Calculated properties

[r2SCAN] B3Ni5 (I4/mcm), (1 1 2) face, spin-restricted: surface formation energy = 2.32 J m-2
[r2SCAN] HfNTi2 (P63/mmc), (10-12) face: surface formation energy = 2.08 J m-2
[r2SCAN] Mg4O7Te (F-43m), (2 1 0) face (remark: may be polar): surface formation energy = 0.98 J m-2
[r2SCAN] AsCoHf (Pnma), (0 1 3) face, spin-restricted: surface formation energy = 1.83 J m-2
[r2SCAN] C16 NiZr2, (1 1 2) face, spin-restricted: surface formation energy = 1.95 J m-2
[RPBE] auricupride (AuCu3), (1 0 0) face: surface formation energy = 1.09 J m-2
[r2SCAN] Ba24O36WZr5 (P-3), (1 -1 0) face: surface formation energy = 0.62 J m-2
[r2SCAN+rVV10] Mg2ZnS3 (Cc), (010) surface: surface formation energy = 0.71 J m-2